compound, space group, method, result, experiment
Ba₄Y₂Fe₂O₁₁, "Pmc2₁, no. 26", HSE, calculated lowest direct bandgap 2.17 eV, -
wadsleyite-type manganese orthogermanate, -, HSE, calculated lowest direct bandgap 1.96 eV, -
GaPTeS₃, "P1, no. 1", r2SCAN+rVV10, calculated lowest direct bandgap 1.93 eV; calculated band gap with SOC 1.59 eV, -
FrEuBi, "P4/nmm, no. 129", HSE, calculated lowest direct bandgap 0.99 eV, -
FeV₂O₄, "C2/c, no. 15", HSE, calculated lowest direct bandgap 2.31 eV, -
CaBiGaO4, Cmcm, r²SCAN, calculated lowest direct bandgap 2.73 eV; calculated band gap with SOC 1.75 eV, -
CsCuS, Pnma, HSE, calculated lowest direct bandgap 2.54 eV; calculated band gap with SOC 2.53 eV, -
Sr₂NiRhO₅, "Cc, no. 9", HSE, calculated lowest direct bandgap 1.09 eV, -
Ni3OF5, P1, HSE, calculated lowest direct bandgap 2.89 eV, -
KCoMnCl₆, "P1, no. 1", r2SCAN+U+rVV10, calculated lowest direct bandgap 0.73 eV, -
AgCd₂TeO₆, "P1, no. 1", HSE, calculated lowest direct bandgap 1.97 eV; calculated band gap with SOC 1.89 eV, -
C₁₁H₁₈N₄O₅SZn, "P1̄, no. 2", HSE, calculated lowest direct bandgap 5.42 eV; calculated band gap with SOC 5.42 eV, -
Bi₂CrO₆, "Aea2, no. 41", HSE, calculated lowest direct bandgap 2.72 eV; calculated band gap with SOC 2.48 eV; calculated spin-orbit-corrected direct band-gap energy 2.63 eV, Bi2CrO6 (phase not stated): band gap 2.05 eV
Cs2LiFeBr6, Fm-3m, HSE, calculated lowest direct bandgap 2.31 eV, -
Li₂NiGaO₄, "P2/m, no. 10", r2SCAN+U, calculated lowest direct bandgap 0.59 eV, -
AgHgSe, "C2/m, no. 12", r2SCAN+rVV10, calculated lowest direct bandgap 1.23 eV; calculated band gap with SOC 0.74 eV, -